First-principles data

Cs3Tl(TeO3)2 (Cm) was studied in r2SCAN with spin-orbit coupling, where its r2SCAN spin splitting at the valence band maximum equals 3 meV, its Rashba parameter at the VBM (r2SCAN) equals 0.13 eV Å, its r²SCAN VB-edge uniaxial spin fraction equals 60 %, its overall uniaxial spin fraction at the valence band maximum in r²SCAN equals 60 % and its r2SCAN spin splitting at the conduction band minimum equals 31 meV.
Ag3 Rb1 Te2 (C2/m, No. 12) was studied in r2SCAN with spin-orbit coupling, where its r2SCAN spin splitting at the valence band maximum equals 0.000 meV, its Rashba parameter at the VBM (r2SCAN) equals 0.00 eV Å, its r2SCAN spin splitting at the conduction band minimum equals 0.000 meV, its αR (CBM, r2SCAN) equals 0.00 eV Å and its valley splitting at the valence band maximum (r2SCAN) equals 0.000 meV.
Within r2SCAN with spin-orbit coupling, Bi1 Ca1 Na1 (Pnma, No. 62) is found to have a r2SCAN spin splitting at the valence band maximum of 0.000 meV, a Rashba parameter at the VBM (r2SCAN) of 0.00 eV Å, a r2SCAN spin splitting at the conduction band minimum of 0.000 meV, an αR (CBM, r2SCAN) of 0.00 eV Å and a valley splitting at the valence band maximum (r2SCAN) of 0.000 meV.
platinous iodide (PtI2) (Pnma, No. 62) was studied in r2SCAN with spin-orbit coupling, where its r2SCAN spin splitting at the valence band maximum equals 0.000 meV, its Rashba parameter at the VBM (r2SCAN) equals 0.00 eV Å, its r2SCAN spin splitting at the conduction band minimum equals 0.000 meV, its αR (CBM, r2SCAN) equals 0.00 eV Å and its valley splitting at the valence band maximum (r2SCAN) equals 0.000 meV.
diantimony trioxide (Sb2O3) (Fd-3m, No. 227) was studied in r2SCAN with spin-orbit coupling, where its r2SCAN spin splitting at the valence band maximum equals 0.000 meV, its Rashba parameter at the VBM (r2SCAN) equals 0.00 eV Å, its CBM split-off energy calculated with r²SCAN equals 0.110 eV, its r2SCAN spin splitting at the conduction band minimum equals 0.000 meV and its αR (CBM, r2SCAN) equals 0.00 eV Å.
Within r2SCAN with spin-orbit coupling, Ru3GaSiP (P212121) is found to have a r2SCAN spin splitting at the valence band maximum of 3 meV, a Rashba parameter at the VBM (r2SCAN) of 0.12 eV Å, a r²SCAN VB-edge uniaxial spin fraction of 100 %, an overall uniaxial spin fraction at the valence band maximum in r²SCAN of 100 % and a r2SCAN spin splitting at the conduction band minimum of 43 meV.
Within r2SCAN with spin-orbit coupling, As1 Rh1 S1 (P2_13, No. 198) is found to have a r2SCAN spin splitting at the valence band maximum of 57 meV, a r2SCAN spin splitting at the conduction band minimum of 24 meV and a valley splitting at the valence band maximum (r2SCAN) of 0.000 meV.
Within r2SCAN with spin-orbit coupling, CsAsSe2 (Cm) is found to have a r2SCAN spin splitting at the valence band maximum of 5 meV, a r2SCAN spin splitting at the conduction band minimum of 9 meV and a valley splitting at the valence band maximum (r2SCAN) of 5 meV.
Ag3 Br1 Te1 (Cc, No. 9) was studied in r2SCAN with spin-orbit coupling, where its r2SCAN spin splitting at the valence band maximum equals 73 meV, its Rashba parameter at the VBM (r2SCAN) equals 0.59 eV Å, its r²SCAN VB-edge uniaxial spin fraction equals 96 %, its r2SCAN spin splitting at the conduction band minimum equals 45 meV and its αR (CBM, r2SCAN) equals 0.62 eV Å.
Se2 Tl1 Y1 (R-3m, No. 166) was studied in r2SCAN with spin-orbit coupling, where its r2SCAN spin splitting at the valence band maximum equals 0.000 meV, its Rashba parameter at the VBM (r2SCAN) equals 0.00 eV Å, its r2SCAN spin splitting at the conduction band minimum equals 0.000 meV, its αR (CBM, r2SCAN) equals 0.00 eV Å and its valley splitting at the valence band maximum (r2SCAN) equals 0.000 meV.
Ba1 I4 (P2_1, No. 4) was studied in r2SCAN with spin-orbit coupling, where its r2SCAN spin splitting at the valence band maximum equals 105 meV, its r2SCAN spin splitting at the conduction band minimum equals 24 meV and its valley splitting at the valence band maximum (r2SCAN) equals 105 meV.
I4 Mg2 Pt1 Te2 (P-3m1, No. 164) was studied in r2SCAN with spin-orbit coupling, where its r2SCAN spin splitting at the valence band maximum equals 0.000 meV, its Rashba parameter at the VBM (r2SCAN) equals 0.00 eV Å, its r2SCAN spin splitting at the conduction band minimum equals 0.000 meV, its αR (CBM, r2SCAN) equals 0.00 eV Å and its valley splitting at the valence band maximum (r2SCAN) equals 0.000 meV.
Within r2SCAN with spin-orbit coupling, As1 Cs2 I6 Tl1 (R-3, No. 148) is found to have a r2SCAN spin splitting at the valence band maximum of 0.000 meV, a Rashba parameter at the VBM (r2SCAN) of 0.00 eV Å, a CBM split-off energy calculated with r²SCAN of 0.579 eV, a r2SCAN spin splitting at the conduction band minimum of 0.000 meV and an αR (CBM, r2SCAN) of 0.00 eV Å.
Rh1 Sb1 Te1 (P2_13, No. 198) was studied in r2SCAN with spin-orbit coupling, where its r2SCAN spin splitting at the valence band maximum equals 6 meV, its r2SCAN spin splitting at the conduction band minimum equals 27 meV and its valley splitting at the valence band maximum (r2SCAN) equals 6 meV.
TlGe2IBr4 (I4/mcm) was studied in r2SCAN with spin-orbit coupling, where its r2SCAN spin splitting at the valence band maximum equals 0.000 meV, its Rashba parameter at the VBM (r2SCAN) equals 0.00 eV Å, its r2SCAN spin splitting at the conduction band minimum equals 0.000 meV, its αR (CBM, r2SCAN) equals 0.00 eV Å and its valley splitting at the valence band maximum (r2SCAN) equals 0.000 meV.
Within r2SCAN with spin-orbit coupling, antimony selenide iodide (SbSeI) (Pnma, No. 62) is found to have a r2SCAN spin splitting at the valence band maximum of 0.000 meV, a Rashba parameter at the VBM (r2SCAN) of 0.00 eV Å, a r2SCAN spin splitting at the conduction band minimum of 0.000 meV, an αR (CBM, r2SCAN) of 0.00 eV Å and a valley splitting at the valence band maximum (r2SCAN) of 0.000 meV.
Within r2SCAN with spin-orbit coupling, ordered BiI2.5Cl0.5 (Cm, No. 8) is found to have a r2SCAN spin splitting at the valence band maximum of 23 meV, a Rashba parameter at the VBM (r2SCAN) of 0.21 eV Å, a r²SCAN VB-edge uniaxial spin fraction of 56 %, an overall uniaxial spin fraction at the valence band maximum in r²SCAN of 56 % and a r2SCAN spin splitting at the conduction band minimum of 1 meV.
Al1 Ga2 N3 (Pmn2_1, No. 31) was studied in r2SCAN with spin-orbit coupling, where its r2SCAN spin splitting at the valence band maximum equals 0.000 meV, its Rashba parameter at the VBM (r2SCAN) equals 0.06 eV Å, its r²SCAN VB-edge uniaxial spin fraction equals 100 %, its r2SCAN spin splitting at the conduction band minimum equals 0.000 meV and its αR (CBM, r2SCAN) equals 0.00 eV Å.
KCuSe (P63/mmc) was studied in r2SCAN with spin-orbit coupling, where its r2SCAN spin splitting at the valence band maximum equals 0.000 meV, its Rashba parameter at the VBM (r2SCAN) equals 0.00 eV Å, its r2SCAN spin splitting at the conduction band minimum equals 0.000 meV, its αR (CBM, r2SCAN) equals 0.00 eV Å and its valley splitting at the valence band maximum (r2SCAN) equals 0.000 meV.
Li2GeTe3 (Imm2) was studied in r2SCAN with spin-orbit coupling, where its r2SCAN spin splitting at the valence band maximum equals 8 meV, its Rashba parameter at the VBM (r2SCAN) equals 0.15 eV Å, its r²SCAN VB-edge uniaxial spin fraction equals 63 %, its overall uniaxial spin fraction at the valence band maximum in r²SCAN equals 63 % and its r2SCAN spin splitting at the conduction band minimum equals 14 meV.
Within r2SCAN with spin-orbit coupling, Br1 In1 Pb3 S3 (P3m1, No. 156) is found to have a r2SCAN spin splitting at the valence band maximum of 0.000 meV, a Rashba parameter at the VBM (r2SCAN) of 0.39 eV Å, a r²SCAN VB-edge uniaxial spin fraction of 50 %, a r2SCAN spin splitting at the conduction band minimum of 89 meV and an αR (CBM, r2SCAN) of 1.53 eV Å.
Cu6 Se8 Si1 W1 (F-43m, No. 216) was studied in r2SCAN with spin-orbit coupling, where its r2SCAN spin splitting at the valence band maximum equals 5 meV, its r2SCAN spin splitting at the conduction band minimum equals 75 meV, its αR (CBM, r2SCAN) equals 0.39 eV Å, its r²SCAN single-axis weight of the spin polarisation at the bottom of the conduction band equals 50 % and its overall proportion of CBM spin polarization along one axis from r2SCAN equals 33 %.
Within r2SCAN with spin-orbit coupling, silver(I) selenite (Ag2SeO3) (P31m, No. 157) is found to have a r2SCAN spin splitting at the valence band maximum of 0.000 meV, a Rashba parameter at the VBM (r2SCAN) of 0.00 eV Å, a r2SCAN spin splitting at the conduction band minimum of 1 meV and a valley splitting at the valence band maximum (r2SCAN) of 0.000 meV.
Within r2SCAN with spin-orbit coupling, WMoSe4 (P-6m2) is found to have a r2SCAN spin splitting at the valence band maximum of 471 meV, a r2SCAN spin splitting at the conduction band minimum of 21 meV and a valley splitting at the valence band maximum (r2SCAN) of 471 meV.